rev-vdW-DF2 run on Rh(111) with adsorbed CH2C(CH)OH finished: net Bader charge of the adsorbate = -0.25 e, Δφ on adsorption at 1.01 nm² per adsorbate = -0.41 eV, highest-frequency harmonic mode of the adsorbate = 3572 cm^-1